compound	system	functional	remark	result
ClF₃ on clean Ni(111)	coverage 1.20 per nm², reacted: split into Cl (on Ni) and 3 × F (on Ni), 3 Cl-F bonds opened	r²SCAN+rVV10	-	net atomic (Bader) charge on the original adsorbate atoms -2.54 e; adsorbate-induced work-function shift, Δφ 0.55 eV; adsorbate spin magnetic moment from Hirshfeld partitioning (absolute value) 0.31 μ_B
PCl3 adsorbed on bare cubic TaN(100), distorted	coverage 0.65 per nm², reacted: split into P (on N and Ta) and 3 × Cl (on Ta), 3 P-Cl bonds opened	r²SCAN+rVV10	the thin slab distorts; the surface is metastable, as it has a lower form	net atomic (Bader) charge on the original adsorbate atoms -1.81 e; adsorbate-induced work-function shift, Δφ 1.31 eV